Calculated properties

Q: What does LC-ωPBE-D3(BJ)/SMD//B3LYP-D4 give for In–As bond cleavage in In(OH)2(H2O)-AsH2 (InAs cluster model) by acetic acid in aqueous solution (3 additional explicit water molecules, 1 M etchant, pathway in which the metal first binds the incoming group) (remark: this method missed its lab check; includes the metal's uptake of water; the metal may hold too few waters)?
A: The ΔG(separated reactants → Int3, 25 °C) with the bond unbroken and a new metal-bound group other than H₂O is -2.0 kJ/mol and the ΔG(separated reactants → product complex) at 25 °C is -3.8 kJ/mol.

Task: estimate the LC-ωPBE-D3(BJ)/SMD//B3LYP-D4 result for the cleavage of the Si–C bond in Si(OH)F2-CH2SiH3 (model cluster for SiC or SiCO) by aqueous HF2⁻ (associative pathway, 3 additional explicit waters, etchant concentration 1 mol/L) (remark: this method missed its lab check).
Answer: Gibbs free energy change for forming the third intermediate (adduct) from the isolated reactants at 25 °C 20.5 kJ/mol, Gibbs energy of the fourth transition state relative to the separated reactants (Si-C breaks and H transfer, 25 °C) 117.9 kJ/mol and ΔG(separated reactants → product complex) at 25 °C -88.0 kJ/mol

Q: What does ωB97M-V/SMD//B3LYP-D4 give for the aqueous cleavage of the Si-Cl bond of SiCl3-Cl by water (helped by HF) (3 further explicit waters, etchant at 1 mol/L, associative path) (remark: this method missed its lab check)?
A: The Gibbs free energy change for forming the third intermediate (adduct) from the isolated reactants at 25 °C is 21.2 kJ/mol, the ΔG(TS4) vs. separated reactants (Si–Cl cleavage, 25 °C) is 26.0 kJ/mol and the ΔG(separated reactants → product complex) at 25 °C is -20.6 kJ/mol.

Q: What does ωB97M-V/SMD//B3LYP-D4 give for the aqueous cleavage of the Ge-Sn bond of GeF3-SnH3 (a cluster model of GeSn) by HF2⁻ (3 further explicit waters, etchant at 1 mol/L, associative path) (remark: this method missed its lab check)?
A: The Gibbs free energy of intermediate 3 (bond cleaved, new group on the central atom) relative to the separated reactants at 25 °C is 107.6 kJ/mol, the ΔG‡ of TS4 (H transfer) measured from the separated reactants at 25 °C is 115.2 kJ/mol and the ΔG(separated reactants → product complex) at 25 °C is -28.0 kJ/mol.

Task: estimate the PBE0-D3(BJ)/SMD//B3LYP-D4 result for the aqueous scission of the silicon–oxygen bond in SiF3-OSi(OH)3 (a molecular model for SiO2) by HF in the presence of H3O⁺ (with 3 extra water molecules treated explicitly, 1 mol L⁻¹ preassembled etchant, via an associative pathway) (remark: this method missed its lab check).
Answer: Gibbs free energy change for forming the third intermediate (adduct) from the isolated reactants at 25 °C 31.2 kJ/mol, ΔG(TS4) vs. separated reactants (Si–O cleavage, 25 °C) 45.1 kJ/mol and ΔG(separated reactants → product complex) at 25 °C 28.7 kJ/mol

Task: estimate the r2SCAN-D4/SMD//B3LYP-D4 result for the reaction in which H2O2 keeps its own O–O bond while splitting the Al–O bond of Al(OH)2(H2O)–OSi(OH)3 (a cluster model of aluminum silicate) in water (3 additional explicit water molecules, 1 M etchant, pathway in which the metal first binds the incoming group) (remark: this method missed its lab check; includes the metal's uptake of water; the metal may hold too few waters; forms with a further bridge, which can be much lower, were left out).
Answer: ΔG(separated reactants → Int3, 25 °C) with the bond unbroken and a new metal-bound group other than H₂O 16.7 kJ/mol, ΔG(TS4) vs. separated reactants (Al–O cleavage, 25 °C) 37.9 kJ/mol and ΔG(separated reactants → product complex) at 25 °C 8.4 kJ/mol

Q: What does PBE0-D3(BJ)/SMD//B3LYP-D4 give for H2PO4⁻-mediated Si–N bond breaking in the SiF3-NHSiH3 cluster model of silicon nitride in water (associative pathway, 3 additional explicit waters, etchant concentration 1 mol/L) (remark: this method missed its lab check)?
A: The Gibbs free energy change for forming the third intermediate (adduct) from the isolated reactants at 25 °C is -41.9 kJ/mol, the ΔG(TS4) vs. separated reactants (Si–N cleavage, 25 °C) is -4.1 kJ/mol and the ΔG(separated reactants → product complex) at 25 °C is -49.2 kJ/mol.

Task: estimate the LC-ωPBE-D3(BJ)/SMD//B3LYP-D4 result for the cleavage of the Si–N bond of the silicon nitride cluster model Si(NH2)F2-N(SiH3)2 by HF in aqueous solution (associative pathway, 3 additional explicit waters, etchant concentration 1 mol/L) (remark: this method missed its lab check).
Answer: Gibbs free energy change for forming the third intermediate (adduct) from the isolated reactants at 25 °C -60.5 kJ/mol, ΔG(TS4) vs. separated reactants (Si–N cleavage, 25 °C) -39.6 kJ/mol and ΔG(separated reactants → product complex) at 25 °C -68.4 kJ/mol

Q: What does ωB97M-V/SMD//B3LYP-D4 give for the Ge-N bond-breaking reaction in wet etching of an oxidized germanium nitride surface (modeled as the cluster Ge(OH)3-NH2) by aqueous OH⁻ (associative pathway, 3 additional explicit waters, etchant concentration 1 mol/L) (remark: this method missed its lab check)?
A: The Gibbs free energy change for forming the third intermediate (adduct) from the isolated reactants at 25 °C is -15.9 kJ/mol, the ΔG(TS4) vs. separated reactants (Ge–N cleavage, 25 °C) is -12.1 kJ/mol and the ΔG(separated reactants → product complex) at 25 °C is -26.3 kJ/mol.

Q: What does PBE0-D3(BJ)/SMD//B3LYP-D4 give for the aqueous cleavage of the Si-N bond of Si(NH2)2F-NHSiH3 (a cluster model of silicon nitride) by water (helped by H3PO4) (3 further explicit waters, etchant at 1 mol/L, associative path) (remark: this method missed its lab check)?
A: The Gibbs free energy change for forming the third intermediate (adduct) from the isolated reactants at 25 °C is -50.5 kJ/mol, the relative Gibbs energy of TS4 (2 H transfers, 25 °C, separated reactants taken as zero) is -52.5 kJ/mol, the ΔG for forming the fourth intermediate, an adduct, from the isolated reactants at 25 °C is -62.0 kJ/mol, the relative Gibbs energy of transition state 5 (Si–O scission, 25 °C, separated reactants = 0) is 2.7 kJ/mol, the Gibbs free energy of the fifth intermediate (adduct) relative to the separated reactants at 25 °C is -54.3 kJ/mol and the Gibbs energy of the sixth transition state relative to the separated reactants (Si-O forms, 25 °C) is -6.4 kJ/mol.

Q: What does PBE0-D3(BJ)/SMD//B3LYP-D4 give for F⁻-induced Si–Si bond scission in the silicon model cluster SiHF2–SiH3 in water (associative pathway, 3 additional explicit waters, etchant concentration 1 mol/L) (remark: this method missed its lab check)?
A: The Gibbs free energy of intermediate 3 (bond cleaved, new group on the central atom) relative to the separated reactants at 25 °C is 31.8 kJ/mol and the ΔG(separated reactants → product complex) at 25 °C is -109.5 kJ/mol.

Task: estimate the r2SCAN-D4/SMD//B3LYP-D4 result for aqueous-phase Si–N bond cleavage by H2O, aided by ethylenediamine, in the SiN_x model cluster Si(NH2)2(OH)-NHSiH3 (associative pathway, 3 additional explicit waters, etchant concentration 1 mol/L) (remark: this method missed its lab check).
Answer: Gibbs free energy change for forming the third intermediate (adduct) from the isolated reactants at 25 °C 7.4 kJ/mol, ΔG(TS4) vs. separated reactants (Si–N cleavage, 25 °C) 18.6 kJ/mol and ΔG(separated reactants → product complex) at 25 °C -26.0 kJ/mol

Q: What does ωB97M-V/SMD//B3LYP-D4 give for the aqueous cleavage of the Ge-Si bond of Ge(OH)2F-SiH3 (a cluster model of SiGe) by HF2⁻ (3 further explicit waters, etchant at 1 mol/L, associative path) (remark: this method missed its lab check)?
A: The Gibbs free energy of intermediate 3 (bond cleaved, new group on the central atom) relative to the separated reactants at 25 °C is 136.2 kJ/mol, the relative Gibbs energy of TS4 (2 H transfers, 25 °C, separated reactants taken as zero) is 139.3 kJ/mol and the ΔG(separated reactants → product complex) at 25 °C is -31.4 kJ/mol.

Q: What does PBE0-D3(BJ)/SMD//B3LYP-D4 give for the aqueous cleavage of the Si-O bond of SiF3-OSi(OH)3 (a cluster model of SiO2) by water (helped by NH4⁺) (3 further explicit waters, etchant at 1 mol/L, associative path) (remark: this method missed its lab check)?
A: The Gibbs free energy change for forming the third intermediate (adduct) from the isolated reactants at 25 °C is 29.5 kJ/mol, the ΔG(TS4) vs. separated reactants (Si–O cleavage, 25 °C) is 41.7 kJ/mol and the ΔG(separated reactants → product complex) at 25 °C is 26.2 kJ/mol.

Task: estimate the PBE0-D3(BJ)/SMD//B3LYP-D4 result for the aqueous cleavage of the Si-N bond of Si(NH2)3-N(SiH3)2 (a cluster model of silicon nitride) by water (helped by NH4⁺) (associative pathway, 3 additional explicit waters, etchant concentration 1 mol/L) (remark: this method missed its lab check).
Answer: Gibbs free energy change for forming the third intermediate (adduct) from the isolated reactants at 25 °C 10.8 kJ/mol, relative Gibbs energy of TS4 (2 H transfers, 25 °C, separated reactants taken as zero) 13.3 kJ/mol, ΔG for forming the fourth intermediate, an adduct, from the isolated reactants at 25 °C -51.0 kJ/mol, Gibbs free energy of the fifth intermediate (adduct) relative to the separated reactants at 25 °C 21.3 kJ/mol, Gibbs energy of the sixth transition state relative to the separated reactants (H transfer, 25 °C) 24.8 kJ/mol and ΔG(INT6) vs. separated reactants (adduct, 25 °C) 18.3 kJ/mol

Task: estimate the ωB97M-V/SMD//B3LYP-D4 result for the cleavage of the Si–N bond of the silicon nitride cluster model Si(NH2)2F-NH2 by H3PO4 in aqueous solution (associative pathway, 3 additional explicit waters, etchant concentration 1 mol/L) (remark: this method missed its lab check).
Answer: Gibbs free energy change for forming the third intermediate (adduct) from the isolated reactants at 25 °C -49.7 kJ/mol, ΔG for forming the fourth intermediate, an adduct, from the isolated reactants at 25 °C -74.7 kJ/mol, G(TS5) − G(separated reactants) at 25 °C for the step with 3 H transfers -66.4 kJ/mol, Gibbs free energy of the fifth intermediate (adduct) relative to the separated reactants at 25 °C -119.7 kJ/mol, G_rel of the 6th TS (Si–N bond scission, T = 25 °C, zero at separated reactants) -78.4 kJ/mol and ΔG(separated reactants → product complex) at 25 °C -113.6 kJ/mol

Task: estimate the ωB97M-V/SMD//B3LYP-D4 result for the aqueous cleavage of the Si-O bond of Si(OH)F2-OSiH3 (a cluster model of SiO2) by water (helped by acetic acid) (associative pathway, 3 additional explicit waters, etchant concentration 1 mol/L) (remark: this method missed its lab check).
Answer: Gibbs free energy change for forming the third intermediate (adduct) from the isolated reactants at 25 °C 39.5 kJ/mol and ΔG(separated reactants → product complex) at 25 °C 23.1 kJ/mol

Q: What does PBE0-D3(BJ)/SMD//B3LYP-D4 give for the aqueous cleavage of the Si-N bond of Si(NH2)3-N(SiH3)2 (a cluster model of silicon nitride) by acetic acid (3 further explicit waters, etchant at 1 mol/L, associative path) (remark: this method missed its lab check)?
A: The Gibbs free energy change for forming the third intermediate (adduct) from the isolated reactants at 25 °C is -14.9 kJ/mol, the ΔG(TS4) vs. separated reactants (Si–N cleavage, 25 °C) is 59.3 kJ/mol and the ΔG(separated reactants → product complex) at 25 °C is -41.2 kJ/mol.

Q: What does LC-ωPBE-D3(BJ)/SMD//B3LYP-D4 give for the aqueous cleavage of the Si-N bond of Si(CH3)(NH2)2-NHSiH3 (a cluster model of SiCN) by water (helped by H3PO4) (3 further explicit waters, etchant at 1 mol/L, associative path) (remark: this method missed its lab check)?
A: The Gibbs free energy change for forming the third intermediate (adduct) from the isolated reactants at 25 °C is -34.7 kJ/mol, the ΔG(TS4) vs. separated reactants (Si–N cleavage, 25 °C) is -16.9 kJ/mol and the ΔG(separated reactants → product complex) at 25 °C is -85.5 kJ/mol.

Q: What does ωB97M-V/SMD//B3LYP-D4 give for the aqueous scission of the silicon–nitrogen bond in Si(NH2)3-NHSi(CH3)3 (a molecular model for SiCN) by HF in the presence of H3O⁺ (with 3 extra water molecules treated explicitly, 1 mol L⁻¹ preassembled etchant, via an associative pathway) (remark: this method missed its lab check)?
A: The Gibbs free energy change for forming the third intermediate (adduct) from the isolated reactants at 25 °C is -160.0 kJ/mol, the ΔG‡ of TS4 (H transfer) measured from the separated reactants at 25 °C is -130.8 kJ/mol, the ΔG for forming the fourth intermediate, an adduct, from the isolated reactants at 25 °C is -131.4 kJ/mol, the free energy of the fifth transition state (hydrogen transfer) with respect to the isolated reactants at 25 °C is -118.1 kJ/mol, the Gibbs free energy of the fifth intermediate (adduct) relative to the separated reactants at 25 °C is -148.0 kJ/mol and the G_rel of the 6th TS (Si–N bond scission, T = 25 °C, zero at separated reactants) is -114.1 kJ/mol.

Q: What does PBE0-D3(BJ)/SMD//B3LYP-D4 give for Si(OH)F2-OSiH3 + NH4⁺/F⁻ (aqueous Si–O cleavage, SiO2 cluster model) (with 3 extra water molecules treated explicitly, 1 mol L⁻¹ preassembled etchant, via an associative pathway) (remark: this method missed its lab check)?
A: The Gibbs free energy change for forming the third intermediate (adduct) from the isolated reactants at 25 °C is 37.9 kJ/mol and the ΔG(separated reactants → product complex) at 25 °C is -5.1 kJ/mol.

Task: estimate the DLPNO-CCSD(T)/CBS//B3LYP-D4 plus ωB97M-V/SMD solvation result for the aqueous cleavage of the Si-O bond of Si(OH)2F-OSiH3 (a cluster model of SiO2) by NH3 (3 further explicit waters, etchant at 1 mol/L, associative path) (remark: this method missed its lab check).
Answer: Gibbs free energy change for forming the third intermediate (adduct) from the isolated reactants at 25 °C 90.7 kJ/mol, ΔG(TS4) vs. separated reactants (Si–O cleavage, 25 °C) 95.7 kJ/mol and ΔG(separated reactants → product complex) at 25 °C 35.9 kJ/mol

Q: What does r2SCAN-D4/SMD//B3LYP-D4 give for the aqueous cleavage of the Si-N bond of Si(OSiH3)2(NH2)-NHSiH3 (a cluster model of silicon oxynitride) by HF (3 further explicit waters, etchant at 1 mol/L, associative path) (remark: this method missed its lab check)?
A: The Gibbs free energy change for forming the third intermediate (adduct) from the isolated reactants at 25 °C is -44.8 kJ/mol, the ΔG(TS4) vs. separated reactants (Si–N cleavage, 25 °C) is -29.6 kJ/mol and the ΔG(separated reactants → product complex) at 25 °C is -72.5 kJ/mol.

Q: What does r2SCAN-D4/SMD//B3LYP-D4 give for the breaking of the Si-N bond of the SiN_x model cluster SiF3-NHSi(OH)3 by the HF/H3O⁺ pair in water (with 3 extra water molecules treated explicitly, 1 mol L⁻¹ preassembled etchant, via an associative pathway) (remark: this method missed its lab check)?
A: The Gibbs free energy change for forming the third intermediate (adduct) from the isolated reactants at 25 °C is -30.7 kJ/mol, the G(TS4) − G(separated reactants) for Si–N cleavage with H transfer at 25 °C is -0.6 kJ/mol and the ΔG(separated reactants → product complex) at 25 °C is -56.1 kJ/mol.

Q: What does LC-ωPBE-D3(BJ)/SMD//B3LYP-D4 give for the cleavage of the Si-N bond in Si(NHSiH3)2F-NHSiH3 (a Si3N4 model cluster) by aqueous F⁻ (associative pathway, 3 additional explicit waters, etchant concentration 1 mol/L) (remark: this method missed its lab check)?
A: The Gibbs free energy change for forming the third intermediate (adduct) from the isolated reactants at 25 °C is 54.8 kJ/mol, the ΔG for forming the fourth intermediate, an adduct, from the isolated reactants at 25 °C is 56.3 kJ/mol, the ΔG(TS4) vs. separated reactants (Si–N cleavage, 25 °C) is 59.7 kJ/mol and the ΔG(separated reactants → product complex) at 25 °C is -10.8 kJ/mol.

Q: What does r2SCAN-D4/SMD//B3LYP-D4 give for aqueous Si–N bond hydrolysis in the silicon nitride model cluster SiF3-N(SiH3)2 with assistance from H2PO4⁻ (associative pathway, 3 additional explicit waters, etchant concentration 1 mol/L) (remark: this method missed its lab check)?
A: The Gibbs free energy change for forming the third intermediate (adduct) from the isolated reactants at 25 °C is -14.0 kJ/mol, the ΔG‡ of TS4 (H transfer) measured from the separated reactants at 25 °C is 11.0 kJ/mol, the ΔG for forming the fourth intermediate, an adduct, from the isolated reactants at 25 °C is 5.1 kJ/mol and the ΔG(separated reactants → product complex) at 25 °C is -34.5 kJ/mol.

Task: estimate the PBE0-D3(BJ)/SMD//B3LYP-D4 result for the H3PO4-promoted aqueous-phase hydrolysis of the Si-O linkage in the Si(OSiH3)2(OCH3)-OSiH3 cluster representing SiO2 (associative pathway, 3 additional explicit waters, etchant concentration 1 mol/L) (remark: this method missed its lab check).
Answer: Gibbs free energy change for forming the third intermediate (adduct) from the isolated reactants at 25 °C 67.3 kJ/mol, Gibbs energy of the fourth transition state relative to the separated reactants (Si-O breaks and 3 H transfers, 25 °C) 100.8 kJ/mol and ΔG(separated reactants → product complex) at 25 °C 33.1 kJ/mol

Q: What does ωB97M-V/C-PCM//B3LYP-D4 give for NH2O⁻-mediated Si–N bond breaking in the Si(NH2)2F-NHSiH3 cluster model of silicon nitride in water (associative pathway, 3 additional explicit waters, etchant concentration 1 mol/L) (remark: this method missed its lab check)?
A: The Gibbs free energy change for forming the third intermediate (adduct) from the isolated reactants at 25 °C is 0.0 kJ/mol, the ΔG‡ of TS4 (H transfer) measured from the separated reactants at 25 °C is 33.1 kJ/mol, the ΔG for forming the fourth intermediate, an adduct, from the isolated reactants at 25 °C is 33.7 kJ/mol and the ΔG(separated reactants → product complex) at 25 °C is -41.4 kJ/mol.

Q: What does r2SCAN-D4/SMD//B3LYP-D4 give for the cleavage of the Si–N bond of the silicon nitride cluster model Si(OH)3-NHSiH3 by NH3 in aqueous solution (associative pathway, 3 additional explicit waters, etchant concentration 1 mol/L) (remark: this method missed its lab check)?
A: The Gibbs free energy change for forming the third intermediate (adduct) from the isolated reactants at 25 °C is 49.0 kJ/mol, the ΔG(TS4) vs. separated reactants (Si–N cleavage, 25 °C) is 69.2 kJ/mol and the ΔG(separated reactants → product complex) at 25 °C is 27.4 kJ/mol.

Q: What does ωB97M-V/C-PCM//B3LYP-D4 give for the reaction Si(OH)F2-SiH3 + HF2⁻ (Si-Si cleavage, aqueous, Si cluster model) (associative pathway, 3 additional explicit waters, etchant concentration 1 mol/L) (remark: this method missed its lab check)?
A: The Gibbs free energy of intermediate 3 (bond cleaved, new group on the central atom) relative to the separated reactants at 25 °C is 31.1 kJ/mol, the Gibbs energy of the fourth intermediate relative to the separated reactants (with the bond broken and a new group on the center, 25 °C) is 36.2 kJ/mol and the ΔG(separated reactants → product complex) at 25 °C is -136.3 kJ/mol.

Q: What does PBE0-D3(BJ)/SMD//B3LYP-D4 give for aqueous Si–N bond hydrolysis in the silicon nitride model cluster Si(NH2)2(OH)-NHSiH3 with assistance from H2PO4⁻ (associative pathway, 3 additional explicit waters, etchant concentration 1 mol/L) (remark: this method missed its lab check)?
A: The Gibbs free energy change for forming the third intermediate (adduct) from the isolated reactants at 25 °C is -16.1 kJ/mol, the ΔG for forming the fourth intermediate, an adduct, from the isolated reactants at 25 °C is -36.7 kJ/mol, the relative Gibbs energy of transition state 5 (Si–O scission, 25 °C, separated reactants = 0) is 7.5 kJ/mol, the Gibbs free energy of the fifth intermediate (adduct) relative to the separated reactants at 25 °C is -35.8 kJ/mol, the Gibbs energy of the sixth transition state relative to the separated reactants (H transfer, 25 °C) is -13.2 kJ/mol and the ΔG(INT6) vs. separated reactants (adduct, 25 °C) is -11.5 kJ/mol.

Task: estimate the DLPNO-CCSD(T)/CBS//B3LYP-D4 plus ωB97M-V/SMD solvation result for the aqueous cleavage of the Si-N bond of Si(OH)3-NH2 (a cluster model of silicon nitride) by F⁻ (4 further explicit waters, etchant at 1 mol/L, associative path) (remark: this method missed its lab check).
Answer: Gibbs free energy change for forming the third intermediate (adduct) from the isolated reactants at 25 °C 4.7 kJ/mol, ΔG(TS4) vs. separated reactants (Si–N cleavage, 25 °C) 10.7 kJ/mol and ΔG(separated reactants → product complex) at 25 °C -31.2 kJ/mol